Q: What does PBEsol on r2SCAN geometries give for solute Zn atoms in hexagonal Ti₅Si₃ (space group P6₃/mcm) (chemical potentials bounded by the elemental phases or spontaneous vacancy formation, competing compounds not considered) (remark: the same calculation in r2SCAN missed its lab check)?
A: The activation energy for Ti-vacancy-mediated diffusion at equilibrium under Ti-rich conditions, referenced to the most stable site is 7.33 eV and the Si-rich equilibrium activation enthalpy of diffusion via V_Ti, with its most stable site as the zero of energy is 3.97 eV.

Task: estimate the HISS result for interstitial Ir in wurtzite GaN (space group P63mc) (net spin 1 μB at charge 0 and 0 μB at charge -1) (remark: this method missed its lab check).
Answer: trap level E_t − E_v (0/-1) 3.09 eV and trap depth E_c − E_t (0/-1) 0.96 eV